We ran r2SCAN+rVV10 on BuOH adsorbed on amorphous SiO2 with 2.1 OSiMe3 and 2.1 OH per nm² (molecularly adsorbed at 0.69 per nm²) (remark: distant slab atoms move, so it may depend on the cell's size; one small patch, and a learned potential made the glass; the surface is metastable, as it has a lower form) and found that its deformation energy of the surface is 0.19 eV, its adsorbate strain energy (distortion/interaction analysis) is 0.03 eV, its ΔE_int of the deformed adsorbate and slab is -1.15 eV and its nonlocal correlation contribution to the adsorption energy (dispersion) is -0.36 eV. When H2S on hydroxylated α-Al2O3(0001) with 15.3 bridging OH per nm² (molecularly adsorbed at 0.73 per nm²) is calculated with r2SCAN+rVV10, the deformation energy of the surface is 0.03 eV, the adsorbate strain energy (distortion/interaction analysis) is 0.02 eV, the ΔE_int of the deformed adsorbate and slab is -0.49 eV, the nonlocal correlation contribution to the adsorption energy (dispersion) is -0.13 eV, the ΔZPE_ads is 0.06 eV and the highest-frequency harmonic mode of the adsorbate is 2693 1/cm. We ran r2SCAN+rVV10 on SiBr4 adsorbed on Cl-terminated Si(100)-(2×1) with one Cl per dimer atom (molecularly adsorbed at 0.85 per nm²) and found that its deformation energy of the surface is 0.00 eV, its adsorbate strain energy (distortion/interaction analysis) is 0.00 eV, its ΔE_int of the deformed adsorbate and slab is -0.34 eV, its nonlocal correlation contribution to the adsorption energy (dispersion) is -0.26 eV, its ΔZPE_ads is 0.01 eV and its highest-frequency harmonic mode of the adsorbate is 490 1/cm. When trisilylamine adsorbed on θ-TaN(0001), with a full layer of NH in the places of the next N (coverage 1.12 per nm², intact) is calculated with r2SCAN+rVV10 (remark: an idealized termination), the deformation energy of the surface is 0.00 eV, the adsorbate strain energy (distortion/interaction analysis) is 0.05 eV, the ΔE_int of the deformed adsorbate and slab is -0.59 eV and the nonlocal correlation contribution to the adsorption energy (dispersion) is -0.44 eV. When hydroxylated monoclinic HfO2(001) (7.6 bridging OH per nm²) with adsorbed SiCl4 (molecularly adsorbed at 0.95 per nm²) is calculated with r2SCAN+rVV10, the deformation energy of the surface is 1.55 eV, the adsorbate strain energy (distortion/interaction analysis) is 3.09 eV, the ΔE_int of the deformed adsorbate and slab is -6.34 eV, the nonlocal correlation contribution to the adsorption energy (dispersion) is -0.58 eV, the ΔZPE_ads is 0.03 eV and the highest-frequency harmonic mode of the adsorbate is 887 1/cm. We ran r2SCAN+rVV10 on SiMe3F adsorbed on a free monolayer of MoS2 (molecularly adsorbed at 0.72 per nm²) and found that its deformation energy of the surface is 0.00 eV, its adsorbate strain energy (distortion/interaction analysis) is 0.00 eV, its ΔE_int of the deformed adsorbate and slab is -0.33 eV and its nonlocal correlation contribution to the adsorption energy (dispersion) is -0.26 eV. We ran r2SCAN+rVV10 on adsorbed HF on bare Ir(111) (molecularly adsorbed at 0.98 per nm²) and found that its deformation energy of the surface is 0.00 eV, its adsorbate strain energy (distortion/interaction analysis) is 0.01 eV, its ΔE_int of the deformed adsorbate and slab is -0.24 eV, its nonlocal correlation contribution to the adsorption energy (dispersion) is -0.10 eV, its ΔZPE_ads is 0.02 eV and its highest-frequency harmonic mode of the adsorbate is 3826 1/cm. We ran r2SCAN+rVV10 on Zr(NMe2)4 adsorbed on hydroxylated monoclinic ZrO2(-111), with 4.5 bridging OH per nm² (molecularly adsorbed at 0.75 per nm²) (remark: a bond of the surface opens) and found that its deformation energy of the surface is 1.27 eV, its adsorbate strain energy (distortion/interaction analysis) is 2.58 eV, its ΔE_int of the deformed adsorbate and slab is -6.90 eV and its nonlocal correlation contribution to the adsorption energy (dispersion) is -1.12 eV.